Q: What does r2SCAN meta-GGA give for a neutral H$_{i}$ center in MgCdZn$_4$Te$_6$ (P1, #1) (36-atom cell)?
A: The net spin magnetisation per cell is 1 Bohr magnetons and the maximum local spin moment is 0.142 Bohr magnetons.

Q: What does r2SCAN meta-GGA give for a neutral F$_{i}$ center in TlFeF$_6$ (R$\bar{3}$, #148) (32-atom cell)?
A: The net spin magnetisation per cell is 19 Bohr magnetons and the maximum local spin moment is 4.263 Bohr magnetons.